{"formula": "a-SiO2 (4.1 OH/nm²)", "case": "band of the bend of OH bonded to Si (mixed with the motion of the slab's own bonds; the 3rd highest in wavenumber of 3 such; one mode per cell) at the reacting site before the step O-H* + SiMe3(NMe2) → O-SiMe2(NMe2)* + CH4, cell covering 1.5 square nanometres", "xc": "r2SCAN+rVV10", "remark": "one small patch, and a learned potential made the glass; less sure, as it couples to atoms that were held", "assigned motion's contribution to the vibrational band [%]": 69}